[DFT (r2SCAN)] InCu4Ni2Sb in P-4m2, No. 115, (112) slab (remark: on (112), next to Cu and Ni): r²SCAN co-adsorption energy of adjacent H2 fragments = -0.59 eV
[DFT (r2SCAN)] ordered Mg2.5Zn0.5NiSbTe2 in R3m, No. 160, (0001) slab (remark: on the first side of (0001), next to Ni and Zn): r²SCAN co-adsorption energy of adjacent H2 fragments = -0.71 eV
[DFT (r2SCAN)] Hg7TiMg8 in R3m, No. 160, (01-12) slab (remark: on the Mg3TiHg4 side of (01−12), next to Mg and Ti): r²SCAN co-adsorption energy of adjacent H2 fragments = -0.09 eV